{"formula": "gaseous La(NEtMe)2(OH)⁻", "case": "doublet, anion of: bis(ethylmethylamido)(hydroxo)lanthanum", "xc": "ωB97X-D3(BJ)", "minimum center–ligand bond length r(La–N) [angstrom]": 2.356, "center-to-ligand d_max(La–N) [angstrom]": 2.367, "La-O internuclear distance [angstrom]": 2.219, "angle N-La-N [degrees]": 105, "smallest angle between La–N and La–O bonds at the same La atom [degrees]": 103, "maximum N-La-O angle [degrees]": 111}